crystal; space group; functional; E_form [eV per atom]
fresnoite (Ba₂TiSi₂O₈); -; r2SCAN; -3.29
O1-CoO₂; -; r²SCAN+U; -0.83
B2 ScCu; Pm-3m; r2SCAN; -0.27
Zr₂TiO₆; #14; r2SCAN; -3.56
Dy6MoO12; P21/c; r2SCAN; -3.56
Mo₇Re₄RuAl₂; #123; r2SCAN; -0.14
TaBP₂O₉; #13; r2SCAN; -2.58
W₃Te₂S₄; #42; r²SCAN+rVV10; -0.62